At the PBEsol level, structure no. 273041 of silicon after addition of 1 boron and 1 antimony and removal of 4 silicon atom(s) shows a total energy change from the initial state of -1.46 eV.